First-principles data

Compound; Symmetry; System; Theory; Remark; Specific surface energy [J/m2]
Sc₂ZrO₄; Cmcm; (110) facet; DFT-r2SCAN; -; 1.2
LuScO₃; P6₃cm; (112̄0) facet; DFT-r2SCAN; -; 1.2
Sc₃ZrN; Pm3̄m; (100) facet; DFT-r2SCAN; -; 1.2
Zn₄GaAl₅Se₁₂; P1; (122̄) facet; DFT-r2SCAN; perhaps lowered by a distortion; 0.5
Tl₆Cd₂Br₃Cl₇; Pm; (103̄) facet; r2SCAN+rVV10; -; 0.3
Ta2Co2GaSb; P-4m2; (100) surface, no spin; r2SCAN+rVV10; -; 2.8
Si₃SbAs₃; C2/m; (100) facet; r2SCAN+D4; -; 0.1
MnHfO3; R-3; (10-17) surface; r2SCAN+U; -; 0.9